| formula | system | functional | remark | largest Cl-Al-N angle [degrees] | smallest Cl-Al-O angle [degrees] | largest Cl-Al-O angle [degrees] | N-Al-O angle [degrees] |
|---|---|---|---|---|---|---|---|
| gaseous AlCl2(dmae)⁻ | doublet, anion of: dichloro(2-dimethylaminoethoxo)aluminium | ωB97X-D3(BJ) | the ion is at best metastable | 170 | 100 | 108 | 77 |